{"formula": "O2Zr", "sg": "Pca2_1", "case": "polar orthorhombic cell, lattice parameters b < c < a, shear along [010] on (001), other stresses fully relaxed", "xc": "r2SCAN", "remark": "this method missed its lab check", "ideal-strength-to-shear-modulus ratio": 0.086}